Calculated properties

Crystal & System & Theory & Remark & Result \\
\hline
a-Al₂O₃ on a-InGa₃Zn₂O₈ & O atom (bonded to 1 H at 1.00 Å, 1 Al at 1.74 Å and 1 In at 2.13 Å; bonded to the added H; 2.1 Å into the amorphous InGa3Zn2O8 from the interface) at N on O's site with added H (charge +6; 1.6 Å into the amorphous InGa3Zn2O8 from the interface) in a stack & HSE06 ΔSCF & atoms' shifts narrowly missed their lab check; one small model of the interface; includes a wider rearrangement of the stack; an unsure alignment & core-level O 1s binding-energy shift (relative to the same atom without the defect) 2.58 eV \\
Si(001)–Al₂O₃ interface & O atom (bonded to 1 H at 0.99 Å and 2 Al at 1.78 to 1.79 Å; bonded to the added H; 2.1 Å into the amorphous Al2O3 from the interface) at interstitial H (charge +1; 1.5 Å into the amorphous Al2O3 from the interface) in a stack & PBEsol ΔSCF on HSE06 geometries & atoms' shifts narrowly missed their lab check; one small model of the interface & core-level O 1s binding-energy shift (relative to the mean line inside the amorphous Al2O3 without the defect) 2.23 eV; initial-state part of the O 1s shift (relative to the mean line inside the amorphous Al2O3 without the defect) 1.87 eV; final-state (screening) part of the O 1s shift (relative to the mean line inside the amorphous Al2O3 without the defect) 0.36 eV \\